{"formula": "HfNiP", "sg": "Pnma, No. 62", "case": "after r2SCAN structural relaxation, unit cell with b < a < c", "xc": "r2SCAN with spin–orbit coupling + Boltzmann transport with a constant mean free path", "remark": "the same calculation in r2SCAN missed its lab check; a component's sign depends on the scattering that is assumed", "ordinary weak-field Hall coefficient at 295 K (negative if electron-like) (field along a) [×10⁻¹⁰ m³/C]": 2.06, "ordinary weak-field Hall coefficient at 295 K (negative if electron-like) (field along b) [×10⁻¹⁰ m³/C]": 0.482, "ordinary weak-field Hall coefficient at 295 K (negative if electron-like) (field along c) [×10⁻¹⁰ m³/C]": 2.95, "ordinary weak-field Hall coefficient at 295 K (negative if electron-like) (averaged over directions) [×10⁻¹⁰ m³/C]": 1.83}